compound; case; functional; remark; result
isolated neutral He–Ni diatomic system; lowest electronic state found, classical scattering by the repulsive part of the potential, Ni striking He at rest, by laboratory energy; scalar-relativistic r2SCAN; not checked against measurements; "S_n(E = 1566 eV) 208 eV Å²; S_n(E = 4699 eV) 307 eV Å²; S_n(E = 15664 eV) 415 eV Å²; S_n(E = 46991 eV) 445 eV Å²"
isolated neutral Mg–Au diatomic system; lowest electronic state found, classical scattering by the repulsive part of the potential, Mg striking Au at rest, by laboratory energy; scalar-relativistic r2SCAN; not checked against measurements; "S_n(E = 112 eV) 86.4 eV Å²; S_n(E = 337 eV) 157 eV Å²; S_n(E = 1123 eV) 270 eV Å²; S_n(E = 3370 eV) 406 eV Å²"
isolated neutral V–Ru diatomic system; lowest electronic state found, classical scattering by the repulsive part of the potential, V striking Ru at rest, by laboratory energy; scalar-relativistic r2SCAN; not checked against measurements; "S_n(E = 150 eV) 237 eV Å²; S_n(E = 451 eV) 469 eV Å²; S_n(E = 1504 eV) 902 eV Å²; S_n(E = 4512 eV) 1400 eV Å²"
isolated neutral Al–Cu diatomic system; lowest electronic state found, classical scattering by the repulsive part of the potential, Al striking Cu at rest, by laboratory energy; scalar-relativistic r2SCAN; not checked against measurements; "S_n(E = 142 eV) 169 eV Å²; S_n(E = 427 eV) 307 eV Å²; S_n(E = 1425 eV) 502 eV Å²; S_n(E = 4274 eV) 694 eV Å²"
an isolated pair of neutral V and Au atoms; lowest electronic state found, classical scattering by the repulsive part of the potential, V striking Au at rest, by laboratory energy; scalar-relativistic r2SCAN; not checked against measurements; "S_n(E = 126 eV) 178 eV Å²; S_n(E = 378 eV) 342 eV Å²; S_n(E = 1259 eV) 648 eV Å²; S_n(E = 3776 eV) 1060 eV Å²"
isolated neutral Br–Hf diatomic system; lowest electronic state found, classical scattering by the repulsive part of the potential, Br striking Hf at rest, by laboratory energy; scalar-relativistic r2SCAN; not checked against measurements; "S_n(E = 145 eV) 304 eV Å²; S_n(E = 434 eV) 577 eV Å²; S_n(E = 1448 eV) 1070 eV Å²; S_n(E = 4343 eV) 1800 eV Å²"
an isolated pair of neutral Mg and Y atoms; lowest electronic state found, classical scattering by the repulsive part of the potential, Y striking Mg at rest, by laboratory energy; scalar-relativistic r2SCAN; not checked against measurements; "S_n(E = 466 eV) 593 eV Å²; S_n(E = 1397 eV) 961 eV Å²; S_n(E = 4658 eV) 1550 eV Å²; S_n(E = 13974 eV) 2150 eV Å²"
isolated neutral Ar–Ge diatomic system; lowest electronic state found, classical scattering by the repulsive part of the potential, Ar striking Ge at rest, by laboratory energy; scalar-relativistic r2SCAN; not checked against measurements; "S_n(E = 155 eV) 265 eV Å²; S_n(E = 465 eV) 452 eV Å²; S_n(E = 1550 eV) 750 eV Å²; S_n(E = 4650 eV) 1090 eV Å²"
isolated neutral Os–Bi diatomic system; lowest electronic state found, classical scattering by the repulsive part of the potential, Bi striking Os at rest, by laboratory energy; scalar-relativistic r2SCAN; not checked against measurements; "S_n(E = 210 eV) 639 eV Å²; S_n(E = 630 eV) 1270 eV Å²; S_n(E = 2099 eV) 2490 eV Å²; S_n(E = 6296 eV) 4320 eV Å²"
isolated neutral K–Pb diatomic system; lowest electronic state found, classical scattering by the repulsive part of the potential, K striking Pb at rest, by laboratory energy; scalar-relativistic r2SCAN; not checked against measurements; "S_n(E = 119 eV) 160 eV Å²; S_n(E = 357 eV) 286 eV Å²; S_n(E = 1189 eV) 507 eV Å²; S_n(E = 3566 eV) 783 eV Å²"
isolated neutral S–Cl diatomic system; lowest electronic state found, classical scattering by the repulsive part of the potential, S striking Cl at rest, by laboratory energy; scalar-relativistic r2SCAN; not checked against measurements; "S_n(E = 190 eV) 309 eV Å²; S_n(E = 571 eV) 525 eV Å²; S_n(E = 1904 eV) 759 eV Å²; S_n(E = 5713 eV) 975 eV Å²"
an isolated pair of neutral Be and Rh atoms; lowest electronic state found, classical scattering by the repulsive part of the potential, Be striking Rh at rest, by laboratory energy; scalar-relativistic r2SCAN; not checked against measurements; "S_n(E = 109 eV) 34.3 eV Å²; S_n(E = 326 eV) 57.6 eV Å²; S_n(E = 1088 eV) 86.5 eV Å²; S_n(E = 3263 eV) 109 eV Å²"
isolated neutral O–Co diatomic system; lowest electronic state found, classical scattering by the repulsive part of the potential, O striking Co at rest, by laboratory energy; scalar-relativistic r2SCAN; not checked against measurements; "S_n(E = 127 eV) 84.1 eV Å²; S_n(E = 381 eV) 148 eV Å²; S_n(E = 1271 eV) 251 eV Å²; S_n(E = 3814 eV) 330 eV Å²"
isolated neutral In–Re diatomic system; lowest electronic state found, classical scattering by the repulsive part of the potential, Re striking In at rest, by laboratory energy; scalar-relativistic r2SCAN; not checked against measurements; "S_n(E = 262 eV) 686 eV Å²; S_n(E = 787 eV) 1320 eV Å²; S_n(E = 2622 eV) 2550 eV Å²; S_n(E = 7865 eV) 4330 eV Å²"
isolated neutral Ne–Se diatomic system; lowest electronic state found, classical scattering by the repulsive part of the potential, Ne striking Se at rest, by laboratory energy; scalar-relativistic r2SCAN; not checked against measurements; "S_n(E = 126 eV) 112 eV Å²; S_n(E = 377 eV) 204 eV Å²; S_n(E = 1256 eV) 329 eV Å²; S_n(E = 3767 eV) 446 eV Å²"
isolated neutral Cl–Ge diatomic system; lowest electronic state found, classical scattering by the repulsive part of the potential, Cl striking Ge at rest, by laboratory energy; scalar-relativistic r2SCAN; not checked against measurements; "S_n(E = 149 eV) 231 eV Å²; S_n(E = 446 eV) 399 eV Å²; S_n(E = 1488 eV) 676 eV Å²; S_n(E = 4464 eV) 973 eV Å²"
an isolated pair of neutral Nb and Tc atoms; lowest electronic state found, classical scattering by the repulsive part of the potential, Tc striking Nb at rest, by laboratory energy; scalar-relativistic r2SCAN; not checked against measurements; "S_n(E = 205 eV) 444 eV Å²; S_n(E = 616 eV) 910 eV Å²; S_n(E = 2054 eV) 1780 eV Å²; S_n(E = 6161 eV) 2820 eV Å²"
isolated neutral Mn–Re diatomic system; lowest electronic state found, classical scattering by the repulsive part of the potential, Mn striking Re at rest, by laboratory energy; scalar-relativistic r2SCAN; not checked against measurements; "S_n(E = 130 eV) 176 eV Å²; S_n(E = 389 eV) 354 eV Å²; S_n(E = 1295 eV) 697 eV Å²; S_n(E = 3885 eV) 1160 eV Å²"
isolated neutral Co–Ba diatomic system; lowest electronic state found, classical scattering by the repulsive part of the potential, Ba striking Co at rest, by laboratory energy; scalar-relativistic r2SCAN; not checked against measurements; "S_n(E = 333 eV) 574 eV Å²; S_n(E = 999 eV) 1130 eV Å²; S_n(E = 3330 eV) 2150 eV Å²; S_n(E = 9991 eV) 3430 eV Å²"
isolated neutral S–I diatomic system; lowest electronic state found, classical scattering by the repulsive part of the potential, S striking I at rest, by laboratory energy; scalar-relativistic r2SCAN; not checked against measurements; "S_n(E = 125 eV) 186 eV Å²; S_n(E = 376 eV) 328 eV Å²; S_n(E = 1253 eV) 549 eV Å²; S_n(E = 3758 eV) 787 eV Å²"
isolated neutral C–Ar diatomic system; lowest electronic state found, classical scattering by the repulsive part of the potential, C striking Ar at rest, by laboratory energy; scalar-relativistic r2SCAN; not checked against measurements; "S_n(E = 130 eV) 95.6 eV Å²; S_n(E = 390 eV) 154 eV Å²; S_n(E = 1301 eV) 203 eV Å²; S_n(E = 3902 eV) 233 eV Å²"
an isolated pair of neutral Ne and V atoms; lowest electronic state found, classical scattering by the repulsive part of the potential, V striking Ne at rest, by laboratory energy; scalar-relativistic r2SCAN; not checked against measurements; "S_n(E = 352 eV) 368 eV Å²; S_n(E = 1057 eV) 587 eV Å²; S_n(E = 3524 eV) 938 eV Å²; S_n(E = 10573 eV) 1220 eV Å²"
an isolated pair of neutral S and La atoms; lowest electronic state found, classical scattering by the repulsive part of the potential, La striking S at rest, by laboratory energy; scalar-relativistic r2SCAN; not checked against measurements; "S_n(E = 533 eV) 750 eV Å²; S_n(E = 1600 eV) 1350 eV Å²; S_n(E = 5333 eV) 2200 eV Å²; S_n(E = 15998 eV) 3200 eV Å²"
isolated neutral Ne–Sr diatomic system; lowest electronic state found, classical scattering by the repulsive part of the potential, Ne striking Sr at rest, by laboratory energy; scalar-relativistic r2SCAN; not checked against measurements; "S_n(E = 123 eV) 118 eV Å²; S_n(E = 369 eV) 201 eV Å²; S_n(E = 1230 eV) 331 eV Å²; S_n(E = 3691 eV) 445 eV Å²"
isolated neutral C–Ga diatomic system; lowest electronic state found, classical scattering by the repulsive part of the potential, C striking Ga at rest, by laboratory energy; scalar-relativistic r2SCAN; not checked against measurements; "S_n(E = 117 eV) 61.9 eV Å²; S_n(E = 352 eV) 102 eV Å²; S_n(E = 1172 eV) 161 eV Å²; S_n(E = 3517 eV) 200 eV Å²"
isolated neutral W–Re diatomic system; lowest electronic state found, classical scattering by the repulsive part of the potential, Re striking W at rest, by laboratory energy; scalar-relativistic r2SCAN; not checked against measurements; "S_n(E = 201 eV) 500 eV Å²; S_n(E = 604 eV) 1040 eV Å²; S_n(E = 2013 eV) 2140 eV Å²; S_n(E = 6039 eV) 3830 eV Å²"
isolated neutral Ar–Sc diatomic system; lowest electronic state found, classical scattering by the repulsive part of the potential, Ar striking Sc at rest, by laboratory energy; scalar-relativistic r2SCAN; not checked against measurements; "S_n(E = 189 eV) 336 eV Å²; S_n(E = 567 eV) 565 eV Å²; S_n(E = 1889 eV) 883 eV Å²; S_n(E = 5666 eV) 1170 eV Å²"
an isolated pair of neutral Cl and V atoms; lowest electronic state found, classical scattering by the repulsive part of the potential, V striking Cl at rest, by laboratory energy; scalar-relativistic r2SCAN; not checked against measurements; "S_n(E = 244 eV) 377 eV Å²; S_n(E = 731 eV) 669 eV Å²; S_n(E = 2437 eV) 1080 eV Å²; S_n(E = 7311 eV) 1460 eV Å²"
isolated neutral F–Mo diatomic system; lowest electronic state found, classical scattering by the repulsive part of the potential, F striking Mo at rest, by laboratory energy; scalar-relativistic r2SCAN; not checked against measurements; "S_n(E = 120 eV) 88.9 eV Å²; S_n(E = 359 eV) 162 eV Å²; S_n(E = 1198 eV) 281 eV Å²; S_n(E = 3594 eV) 385 eV Å²"
an isolated pair of neutral As and Pd atoms; lowest electronic state found, classical scattering by the repulsive part of the potential, Pd striking As at rest, by laboratory energy; scalar-relativistic r2SCAN; not checked against measurements; "S_n(E = 242 eV) 514 eV Å²; S_n(E = 726 eV) 1010 eV Å²; S_n(E = 2420 eV) 1850 eV Å²; S_n(E = 7261 eV) 2930 eV Å²"
isolated neutral V–Os diatomic system; lowest electronic state found, classical scattering by the repulsive part of the potential, V striking Os at rest, by laboratory energy; scalar-relativistic r2SCAN; not checked against measurements; "S_n(E = 127 eV) 163 eV Å²; S_n(E = 380 eV) 329 eV Å²; S_n(E = 1268 eV) 643 eV Å²; S_n(E = 3803 eV) 1050 eV Å²"
isolated neutral Ca–La diatomic system; lowest electronic state found, classical scattering by the repulsive part of the potential, La striking Ca at rest, by laboratory energy; scalar-relativistic r2SCAN; not checked against measurements; "S_n(E = 447 eV) 748 eV Å²; S_n(E = 1340 eV) 1340 eV Å²; S_n(E = 4466 eV) 2260 eV Å²; S_n(E = 13398 eV) 3440 eV Å²"